DFT results

When indium gallium aluminum oxide (In2GaAlO6) (space group No. 8) (ε_biax = +2% in the (001) plane) is calculated with PBEsol, the largest In–ligand distance in the first coordination shell is 2.277 Å and the (001) out-of-plane strain is -1.697 %.
Experimentally, TiYO3 (perovskite, Pnma) has a band gap of 1.0 eV (Mott insulator). We ran LDA on titanium yttrium oxide (TiYO3) (space group No. 156) and found that its calculated band gap Eg is 0.00 eV.